When CsEuPSe4 [P21/m] is calculated with r2SCAN+rVV10, the total magnetic moment per atom is 0.00 μB per atom. We ran r2SCAN meta-GGA on Y4HfP5 [I4/mmm] (remark: metallic, and in good metals electrons carry most of the heat) and found that its K/G is 1.40, its longitudinal speed of sound is 6.08 km s⁻¹, its transverse elastic wave velocity vt is 3.68 km s⁻¹, its vm is 4.06 km s⁻¹, its Debye temperature (ΘD) is 434 K and its minimum lattice thermal conductivity is 0.96 W m-1 K-1.